First-principles data

Task: estimate the rev-vdW-DF2 result for the band of the antisymmetric stretch of H bonded to two Si (one mode per cell) at the reacting site after the step Si2H6(g) → Si2H5* + H* (at the two atoms of one dimer (bare Si and bare Si)) on Si(001)-2×1 surface without adsorbates (2.4 nm² cell) (remark: the product may have lower forms).
Answer: harmonic wavenumber 1731 cm-1

Task: estimate the RPBE at r²SCAN's lattice result for the Si_C–V_C pair in 4H-carborundum in P6₃mc (4H polytype, charge +2, C1 symmetry, local vibrational mode: the highest of 2, in a phonon gap) (remark: its lab check passed, but had no case like this).
Answer: harmonic wavenumber 654 cm-1